tetragonal Cu₂Pd₃Co (P4/mmm, tetragonal)
functional: DFT (r2SCAN)
mean Bader atomic volume of cobalt: 10.8 Å³
mean Bader atomic volume of palladium: 15.5 Å³
mean Bader atomic volume of copper: 11.1 Å³